Calculated properties

At the r²SCAN+rVV10 level, InNd₃S₆ (space group Pnnm, no. 58) shows a shear modulus of 41 GPa and a Young's modulus of 105 GPa.